Calculated properties

Crystal, Symmetry, System, Functional, N(E) within ~0.2 eV of EF [states/eV per atom]
N₄NbTiZr₂(112̄0) slab, P6̄m2, 4.6-Å-thick slab, BEEF-vdW, 0.776